DFT results

crystal & system & method & remark & Voronoi atomic spin population ρ [electrons] \\
\hline
c-Si & substitutional Ag impurity, charge 0, spin 1/2, about Cs symmetry, nucleus: Si with 4 Si at 2.35 to 2.37 Å, 2.35 Å from the atom with the most spin, mean of 2 alike & r2SCAN on HSE06 geometries & not the lowest state that a search found; not HSE06's ground state; may be spin-contaminated; sensitive to the k-mesh & -0.016 \\